KNa2AgO2 in I4mm | PBE (remark: without LO-TO splitting) | highest optical phonon frequency at Γ 501 cm⁻¹
orthorhombic Ag-In-Bi compound AgInBi in Imm2, +1% [010] uniaxial strain | r2SCAN+rVV10 | D(E) averaged from about 0.2 eV below to about 0.2 eV above E<sub>F</sub> 0.404 states/eV per atom | mean Fermi velocity ⟨v<sub>F</sub>⟩ 10.10 10⁵ m/s
MoPtMn2 in F-43m | AM05 | D(E) averaged from about 0.2 eV below to about 0.2 eV above E<sub>F</sub> 1.141 states/eV per atom | mean Fermi velocity ⟨v<sub>F</sub>⟩ 2.412 10⁵ m/s | spin polarisation near the Fermi level -9.95 % | max. atomic spin moment m<sub>s</sub> 3.119 Bohr magnetons
eta-Cu2In in P63/mmc | r²SCAN | D(E) averaged from about 0.2 eV below to about 0.2 eV above E<sub>F</sub> 0.173 states/eV per atom
tetragonal CuBiOTe in P4/nmm, (001) plane strained biaxially by +1%, remaining dimensions unchanged | PET-OMat-S (machine-learned potential) | strain energy 1.998 meV per atom | average in-plane stress (tensile positive) 1.582 GPa
aluminum vanadium selenide (AlVSe<sub>4</sub>), 2D sheet | PBEsol | length of lattice vector a 3.335 angstrom | unit cell dimension b 6.112 angstrom | ⟨d<sub>NN</sub>⟩ 2.476 angstrom | vertical height h between the lowest and highest atoms 3.054 angstrom | shortest V–neighbor distance in the first coordination shell 2.470 angstrom | longest center-to-vertex distance in the V coordination polyhedron 2.471 angstrom
monoclinic ordered Sn<sub>0.25</sub>Ge<sub>0.75</sub>Se<sub>0.75</sub>Te<sub>0.25</sub> in Pm | r²SCAN | calculated E<sub>g</sub> (direct) 0.703 eV
orthorhombic titanium tungsten oxide (TiWO<sub>5</sub>) in Amm2, -1.6% [010] uniaxial strain | LDA | longest center-to-vertex distance in the W coordination polyhedron 2.013 angstrom | average transverse strain 0.506 %
2H-MoTe2 in P63/mmc, +4.5% biaxial strain in the (0001) plane, other dimensions held | rev-vdW-DF2 | lowest ω<sub>opt</sub>(Γ) (< 0 if imaginary) 20.03 cm⁻¹
rhombohedral indium niobium sulfide (InNbS<sub>4</sub>) in R-3m | PBEsol | length of lattice vector a 4.309 angstrom | length of lattice vector c 22.14 angstrom | theoretical density 4.700 g cm⁻³ | ⟨d<sub>NN</sub>⟩ 2.548 angstrom
tetragonal manganese nickel aluminum carbide (Mn<sub>6</sub>NiAlC<sub>2</sub>) in P4/mmm | PET-OMat-S (machine-learned potential) | compression modulus 109 GPa
cubic Nb-Co-Sn compound NbCoSn in F-43m, -1.5% equibiaxial strain in (001) | r²SCAN | strain energy 9.109 meV per atom | average in-plane stress (tensile positive) -5.636 GPa